Simulation summary

Zn0.67Mg0.33O:Al with compensating cation vacancies, layered hexagonal with the layers fixed flat, cation-site fractions 4.17% Al and 2.08% vacant (fully relaxed, single Zn29Mg16Al2O48 SQS) was studied in DFT (PBEsol) (remark: not checked against measurements), where its unit-cell dimension a equals 3.436 angstrom and its lattice constant c equals 4.338 angstrom.

Within HSE06 hybrid DFT, a selenium-on-nitrogen substitution in indium(III) nitride (using elemental reference phases for the atomic chemical potentials) (remark: an unsure finite-size correction; not checked against measurements) is found to have a formation energy with the Fermi level at midgap of -1.47 eV, a ground-state defect charge for EF − EV = Eg/2 of 1 e and a defect formation energy at the valence band maximum (q = +1) of -1.81 eV.

zinc blende GaN:P with P on 2.08% of anion sites (relaxed lattice, Ga48PN47 simulation cell) was studied in DFT (PBEsol) (remark: not checked against measurements), where its energy difference from the wurtzite phase, E − E_wurtzite equals 9.4 meV per formula unit.

Within r2SCAN meta-GGA, C on Si's site near the interface of nitrided SiO2 on the polar faces of 4H-SiC (1.1 Å into the 4H-SiC from interface 2, the C face, (000-1), of 4H-SiC against nitrided SiO2, at a site bonded to 2 C + 2 N) (remark: one site in one model; includes a wider rearrangement of the stack; its rebonding leaves an atom further out short of a bond; the same calculation in HSE06 missed its lab check) is found to have an effective correlation energy U_eff at charge state 0 of 0.44 eV.

Within optB88-vdW//rev-vdW-DF2, the reaction Ni(Me-amd)2* → Ni(Me-amd)* + Me-amd* on Al/Ni-terminated NiAl(110) precovered with 2.4 Me-amd per nm² (1.64 nm² cell, Me-amd: N,N'-dimethylacetamidinate) (remark: the same calculation in rev-vdW-DF2 missed its lab check on clean surfaces' barriers; the barrier may be far too high, as the path may not begin at the reactant's lowest pose; the saddle has no imaginary mode on a rigid slab; it binds differently on the clean surface) is found to have a TS energy shift, covered minus clean surface, gas-referenced of 1.80 eV.

Within rev-vdW-DF2, SiH3CH3 adsorbed on Ru/Si-terminated CsCl-type RuSi(110) precovered with 6.2 CO per nm² (supercell area of 0.97 nm²) (remark: it may split as it lands) is found to have a net adsorbate charge (Bader partitioning of the electron density) of 0.12 e, a ΔWF on adsorption of -0.49 eV and a maximum harmonic vibrational wavenumber of the adsorbate of 3048 cm^-1.

A C atom (in C5H4N; bonded to H and 2 C; 3.7 Å above the adsorbate-free surface's top heavy atom) of reacted pyridine (split into C5H4N (on O and Pt) and H (on Pt)) on p(2×2)-O/Pt(111) (0.25 ML, fcc hollow) (θ = 0.94 nm⁻²) was studied in RPBE ΔSCF on r2SCAN+rVV10 geometries (remark: its lab check passed, but had no case like this; other products may be lower), where its C 1s core-level binding energy (CLBE, Fermi-level reference, aligned to one measured peak) equals 284.28 eV.

A boron-on-silicon substitution next to a nitrogen-on-oxygen substitution in zircon-type hafnium orthosilicate (charge +3, spin 1/2, about C1 symmetry, nucleus: Hf with 8 O at 2.06 to 2.59 Å, 3.37 Å from the atom with the most spin) was studied in HSE06 hybrid DFT (remark: the isotropic part lacks core polarization), where its isotropic hyperfine coupling constant of ¹⁷⁷Hf equals 11.8 MHz and its ¹⁷⁷Hf anisotropic hyperfine parameter b (A∥ = a + 2b) equals 1.69 MHz.